{"formula": "BaGa₇Zn₅", "sg": "Imm2, no. 44", "xc": "r2SCAN", "plasma frequency [eV]": 6.12, "√⟨v_F²⟩ [×10⁵ m/s]": 9.16, "resistivity–mean free path product (ρλ) [×10⁻¹⁶ Ω m²]": 12.8, "minimum plasma energy ħω_p [eV]": 5.76, "maximum plasma energy ħω_p [eV]": 6.35, "ρ0λ along the best axis [×10⁻¹⁶ Ω m²]": 11.9}
{"formula": "CoGa₃Sm₈", "sg": "P6₃mc, no. 186", "xc": "r2SCAN", "number of electrons in occupied 5d states per Sm atom": 2.2, "occupied Sm 5d band centre relative to the VBM [eV]": -1.59, "number of electrons in occupied 3d states per Co atom": 7.8, "occupied Co 3d band centre relative to the VBM [eV]": -1.88, "number of electrons in occupied 4s states per Ga atom": 1.2, "occupied Ga 4s band centre relative to the VBM [eV]": -6.21}
{"formula": "Ca₄Mg₅Y", "sg": "P4/mmm, no. 123", "xc": "r2SCAN", "cell volume per atom [A^3/atom]": 30.6}
{"formula": "Ba2Ta2O7", "sg": "Imma", "xc": "HSE06", "calculated VBM–CBM gap [eV]": 4.51}
{"formula": "N₄Zr₃", "sg": "R-3m, no. 166", "xc": "r2SCAN", "hole eff. mass (ab plane) [m_0]": 0.48, "mh* along c [m_0]": 0.45}
{"formula": "O₁₂P₂SScTa", "sg": "Cc, no. 9", "xc": "r2SCAN shifted to the HSE06 gap", "refractive index at 589 nm at 15° to the c axis": 1.70, "refractive index nb at 589 nm": 1.70, "index of refraction at 20° to the a-axis for a wavelength of 589 nm": 1.71}
{"formula": "CoGaRhZr", "sg": "F-43m, no. 216", "xc": "r2SCAN", "⟨q_Bader⟩(Zr) [e]": 1.59, "⟨q_Bader⟩(Co) [e]": -0.39, "⟨q_Bader⟩(Rh) [e]": -1.27, "⟨q_Bader⟩(Ga) [e]": 0.07}
{"formula": "Cr5GeB2", "sg": "I4/mcm", "xc": "r2SCAN", "largest local spin moment inside an integration sphere [μB]": 1.88, "relative energy of the lowest-lying non-altermagnetic spin structure (lowest altermagnet taken as zero) [meV per magnetic atom]": -74}